DFT results

ordered Mg0.2Zn0.8S0.2Se0.8 (space group R3m), at 3 GPa | DD-PBE0 | theoretical VBM–CBM gap: 2.8 eV